HSE06 hybrid DFT gives KIrTe₂ (space group #194) a computed electronic band gap of 1.43 eV.